| Compound | Symmetry | Theory | Energy of formation [eV per atom] |
|---|---|---|---|
| Cs2KTlF6 | Fm-3m | HSE | -2.54 |
| LiVSi2O6 | Pbcn | r²SCAN+U | -2.90 |
| Ni5Be4P | C2/m | r²SCAN | -0.43 |
| LaPt₂AlSi | I4mm | GGA-PBE | -1.02 |